Calculated properties

TASK run on SiO2 on strained Si0.5Ge0.5(001), lattice-matched in-plane to Si, Si dangling bond (backed by two Si and one Ge, a centre of the Pb family) near the interface, in the Si0.5Ge0.5, 0.9 Å away from interface 1 (remark: one site in one model; one charge is only metastable; the same calculation in HSE06 failed its lab check on Si and SiC) finished: transition level above valence band of Si0.5Ge0.5 (+1/0) = -0.56 eV
scalar-relativistic LDA run on free pair of neutral xenon and tantalum atoms, lowest-energy electronic solution found, vs. two non-interacting atoms (remark: not checked against measurements; lacks spin-orbit coupling, which matters here) finished: interaction energy (3.25 Å apart) = -0.196 eV, interaction energy (3.5 Å apart) = -0.173 eV
r2SCAN+rVV10 run on AlSb (space group F-43m), Ni on Al's site (remark: this charge state isn't settled) finished: Bader charge of the Ni atom (defect charge +1) = -0.07 e
HSE06-D3(BJ)//r2SCAN+rVV10 run on hydroxylated anatase TiO2(001) with 4.7 terminal OH/nm², reaction O-H* + O-Ti(NMe2)3* → (O)2Ti(NMe2)2* + HNMe2 (later ligand exchange; following O-H* + Ti(NMe2)4 → O-Ti(NMe2)3* + HNMe2; the grafted Ti is bonded to one O of the surface), lateral cell area of 1.28 nm² (remark: not checked against measurements) finished: reaction energy (to the separated products, at the best site found) = 0.09 eV
HSE06 on r2SCAN geometries run on amorphous In-Zn oxide (In:Zn = 2:1), O atom (bonded to 2 In and 1 Zn; 3.46 Å from the defect) at interstitial H (charge -1; as a hydroxyl; nearest metals In at 2.3 Å, Zn at 2.3 Å, In at 2.4 Å, In at 2.5 Å and In at 2.9 Å) (remark: such values missed their lab check; a learned potential made the glass; it may ionize in a larger cell; metals trap two of the electrons, and in HSE06 such forms are almost never as stable as charge +1; includes a lasting rearrangement of the glass) finished: quadrupole coupling C_Q of ¹⁷O = 2.83 MHz
RPBE//rev-vdW-DF2 run on dissociation of adsorbed Ni(PF3)3 into adsorbed Ni(PF3)2 and PF3 on the Si-terminated NiSi2(111) surface (remark: this method puts whole depositions too far uphill) finished: reaction energy (each species adsorbed separately) = -0.19 eV
HSE06 run on ScAl7N8 (space group #8), interstitial Mg atom (Mg_i), ordered alloy (remark: this charge state isn't settled) finished: distance from the Mg atom to its nearest neighbour, N (charge +2) = 2.00 Å, distance from the Mg atom to its nearest neighbour, N (charge +1) = 2.03 Å, distance from the Mg atom to its nearest neighbour, N (charge 0) = 2.00 Å, distance from the Mg atom to its nearest neighbour, N (charge -1) = 1.99 Å, distance from the Mg atom to its nearest neighbour, N (charge -2) = 1.99 Å
r2SCAN+rVV10//rev-vdW-DF2 run on adlayer of TiCp on Al-terminated Al3Ti(110), lateral cell area: 1.4 nm² (remark: not checked against measurements; may include the slab's own magnetism; the program warned about an electronic state) finished: mean formation energy per adsorbate (1.4 per nm², against Ti(s), CH4(g) and H2(g)) = 4.39 eV